We ran PBE0-D3(BJ) on the gas-phase reaction Li(OtBu) → Li + OtBu and found that its reactant Li-O distance to the leaving group is 1.584 Å, its summed Wiberg-Mayer bond order to the departing ligand is 0.26, its relaxed force constant of the dissociating bond is 258 N/m, its q_Bader(LG), reactant (LG = leaving group) is -0.91 e and its ΔE_elec for dissociation into unrelaxed fragments is 366 kJ mol⁻¹.

We ran PBE0-D3(BJ) on the gas-phase reaction Se(OEt)2 + NH3 → Se(NH2)(OEt) + EtOH and found that its absolute value of the TS imaginary frequency is 184 cm-1, its transition-state N-H bond length (bond being broken) is 1.536 Å, its transition-state Se-O bond length (bond being broken) is 2.152 Å, its length of the incipient O-H bond at the first-order saddle point is 1.031 Å and its length of the incipient Se-N bond at the first-order saddle point is 2.051 Å.

We ran r²SCAN+rVV10 on a β-Ga2O3(100) slab in vacuum (6 cation layers, bulk space group C2/m) (indices based on a 12.2 × 3.0 × 5.8 Å unit cell, +2% in-plane biaxial strain, no adsorbates) (remark: not checked against measurements) and found that its distance between cation planes 1 and 2, counting inward from the surface (average of top and bottom faces) is 2.926 Å, its distance between cation planes 2 and 3, counting inward from the surface (average of top and bottom faces) is 2.835 Å and its distance between cation planes 3 and 4, counting inward from the surface (average of top and bottom faces) is 2.925 Å.

We ran r²SCAN+rVV10 on the antipolar Pbca polymorph of HfO2 co-substituted with aluminum (12.5% of metal sites) and cerium (6.25% of metal sites) and compensated by oxygen vacancies (3.12% of oxygen sites) (cell and ions relaxed to zero stress, single Hf26Al4Ce2O62 SQS cell) and found that its effective CN of Al is 5.0, its average bond length l_av of Al is 1.891 Å, its effective CN of Hf is 6.7, its average bond length l_av of Hf is 2.128 Å, its effective CN of Ce is 6.8 and its average bond length l_av of Ce is 2.305 Å.

We ran r²SCAN+rVV10 on Ge(100)-p(2×2) + 9.4 N/nm², adsorbed on the bare buckled-dimer surface (surface area of 1.28 nm² per cell) (remark: a rebuilt layer, which a real surface needn't reach) and found that its number of back bonds broken in the simulation cell is 21.

We ran HSE06 on r²SCAN geometries on an O atom (bonded to 3 Ga; 2.84 Å from the defect) at an O vacancy holding one H (charge +1; as H on metal; the missing O was bonded to 1 Ga and 3 Zn; nearest metals Ga at 1.7 Å, Zn at 2.1 Å, Zn at 2.1 Å, Zn at 2.3 Å and Ga at 3.0 Å) in a-In–Ga–Zn–O with cation ratio In:Ga:Zn = 1:3:2 (remark: such values missed their lab check; a learned potential made the glass) and found that its NQCC C_Q for ¹⁷O is 4.89 MHz.

When Sc_Ga in wurtzite GaN in P63mc, no. 186 (chemical potentials referenced to the elemental phases) is calculated with rev-vdW-DF2 with HSE06 band edges (remark: not checked against measurements), the defect formation energy at mid-gap is -1.89 eV and the defect charge state q (E_F at midgap) is 0.00 e.

When a single H-for-Ni substitution 1.7 Å under the mixed Ni–Si termination of NiSi(111) (axes b < a < c, H sits at the side of the vacancy, whose formation is included) is calculated with r²SCAN+rVV10 on rescaled rev-vdW-DF2 geometries (remark: the same calculation in rev-vdW-DF2 missed its lab check on pure metals), the substitution energy (H taken from gaseous ½ H2, Ni returned to ferromagnetic solid Ni) is 1.86 eV and the E_seg (vs. equivalent site 4.0 Å deep, negative when this site is preferred) is -0.65 eV.